Formula & System & Method & Remark & Result \\
\hline
amorphous InGaZnO4 & O atom (of a hydroxyl; neighbours Ga at 2.11 Å (which has 5 O), Zn at 2.11 Å (6 O), In at 2.19 Å (5 O); H at 0.969 Å; 0.97 Å from the defect) at interstitial H (charge +1; as a hydroxyl; nearest metals Ga at 2.6 Å, In at 2.6 Å, Zn at 2.6 Å, Zn at 2.9 Å and Ga at 3.2 Å), 1 eV broadening, energy scale calibrated to ZnO's measured peak & LAK with a full core hole on r2SCAN geometries & not checked against measurements; a learned potential made the glass; includes a lasting rearrangement of the glass & maximum cross-section σ_max of the 1st of 2 O K-edge absorption peaks 1.76 Mb; maximum cross-section σ_max of O K-edge absorption peak 2 of 2 0.73 Mb \\
amorphous 1:2:1 indium-gallium-zinc oxide & mean spectrum of 8 random O atoms, defect-free, melt-quenched sample 1, broadened by 1 eV, energy scale aligned to the experimental peak of ZnO & LAK with a full core hole on r2SCAN geometries & not checked against measurements; a learned potential made the glass & σ_abs at the only O K-edge peak 0.96 Mb \\